crystal & theory & remark & 0 K thermochemical limit for the reaction [eV] \\
\hline
gas-phase dissociative electron attachment e⁻ + SbCl3(OMe2) → SbCl2(OMe2)⁻ (as loosely held pieces) + Cl & PBE0-D3(BJ)//ωB97X-D3(BJ) & not checked against measurements; a ground state's spin is unsure & 1.64 \\